First-principles data

r²SCAN+rVV10 gives SnGe$_{2}$As$_{3}$ (C2/m) a bulk modulus divided by modulus of rigidity of 1.49, a v$_{l}$ of 3.40 km/s, a transverse sound velocity of 2.02 km/s, an average sound velocity of 2.24 km/s, a Debye temperature T$_{D}$ of 227 K and a κ$_{L}$,min of 0.48 W/(m K).
r²SCAN+U predicts that NaBi2FeO6 (R3) has a bulk modulus divided by modulus of rigidity of 2.23, a v$_{l}$ of 4.88 km/s, a transverse sound velocity of 2.59 km/s, an average sound velocity of 2.89 km/s, a Debye temperature T$_{D}$ of 361 K and a κ$_{L}$,min of 0.99 W/(m K).
DFT (r2SCAN) gives Mn$_{2}$Ni$_{4}$Zn$_{3}$ (P$\bar{3}$m1) (remark: metallic, and in good metals electrons carry most of the heat) a bulk modulus divided by modulus of rigidity of 2.59, a v$_{l}$ of 5.27 km/s, a transverse sound velocity of 2.66 km/s, an average sound velocity of 2.98 km/s, a Debye temperature T$_{D}$ of 387 K and a κ$_{L}$,min of 1.1 W/(m K).
r²SCAN+U gives mullite-type Mn2YO5 a bulk modulus divided by modulus of rigidity of 1.94, a v$_{l}$ of 7.49 km/s, a transverse sound velocity of 4.14 km/s, an average sound velocity of 4.61 km/s, a Debye temperature T$_{D}$ of 618 K and a κ$_{L}$,min of 1.8 W/(m K).